the reaction Mo(N(CH3)2)4* → Mo(CH3NCH2)(N(CH3)2)3* + H* on Mo(321) precovered with 10.8 NH per nm², 1.67 nm² cell by harmonic transition-state theory on RPBE//rev-vdW-DF2 (remark: may be too fast, as any rise to the separated fragments isn't counted; the reactant is unbound in this method, so this means little) -> lg(k$_{fwd}$/s⁻¹) at 200 °C -2.1, lg(k$_{fwd}$/s⁻¹) at 300 °C 0.3, lg(k$_{fwd}$/s⁻¹) at 400 °C 2.1
bare Ir(111) facet, reaction O2 → O* + O* (dissociative adsorption), surface supercell of 1.02 nm² by r²SCAN+rVV10 (remark: not checked against measurements) -> adsorption energy before reaction (negative if bound) -1.37 eV, E(product) − E(separated reactants) -2.57 eV, reaction energy relative to the separated reactants, product at the best site found -3.80 eV
pre-reaction complex of the gas-phase protolysis Ga(CH$_3$)$_3$ + (CH$_3$)$_3$CNH$_2$ → Ga((CH$_3$)$_3$CNH)(CH$_3$)$_2$ + CH$_4$, 2S+1 = 1 by PW6B95-D3(BJ)//ωB97X-D3(BJ) (remark: not checked against measurements) -> 298 K enthalpy referenced to the isolated reactants -76.1 kJ/mol
Pt atom dissolved interstitially in amorphous W$_2$C, inserted into the largest voids, then relaxed, average over sites by PBEsol on r²SCAN geometries (remark: the same calculation in r2SCAN missed its lab check; a learned potential made the glass; single hops understate the barrier to diffusion) -> minimum single-hop barrier 2.46 eV
tantalum-doped α-Ga$_2$O$_3$ (R-3c), 3.12% Ga-site substitution, 1.3×10²¹ cm⁻³, dopants neutral and periodically arranged, cell fixed at undoped r2SCAN, Wyckoff site symmetry 1, no SOC by LAK on r²SCAN geometries (remark: the same calculation in HSE06 missed its lab check; another form is close in energy, and other methods may prefer it) -> theoretical shift in band-gap energy when the undoped host is given as many electrons, balanced by a uniform positive background charge -0.014 eV, optical effective mass for the same electron doping modelled by a uniform neutralising background instead of dopants 0.438 mₑ, intraband plasma frequency of the pure host at equal electron doping with a homogeneous neutralizing background 2.02 eV
alpha-cristobalite SiO$_2$ (101) surface carrying 4.9 × 10¹⁴ single silanols/cm², band of the Al-O stretch of OH bonded to Al (one mode per cell) at the reacting site after the step Al-O-H* + HfCl4 → Al-O-HfCl3* + HCl (earlier: AlMe3 monomer binds at O-H and loses Me as CH4, then H2O replaces the grafted group's Me with OH, releasing CH4 (twice)), simulation cell of 1.6 nm² by rev-vdW-DF2 (remark: the product may have lower forms) -> average bond length for the stretching mode 1.734 Å
o-Hf$_{0.5}$Zr$_{0.5}$O$_2$ (Pca2₁, polar), (011) thin film, in-plane biaxial strain -1%, one Hf$_{16}$Zr$_{16}$O$_{64}$ quasirandom supercell, homogeneous ferroelectric switching along the polar/spacer layer-exchange path by r²SCAN+rVV10 -> volume per cation site at the transition state 33.31 Å³, theoretical band gap (at the transition state) 4.9 eV
the reaction CH3CHCH2* → CH3CCH2* + H* on Al/Cu-terminated θ-CuAl2(101) by optB88-vdW//rev-vdW-DF2 (remark: the same calculation in rev-vdW-DF2 missed its lab check) -> E$_{TS}$ − E$_{IS}$, with the adsorbed reactant as initial state 1.20 eV, E$_a$,app (from the gas-phase reactant) 0.73 eV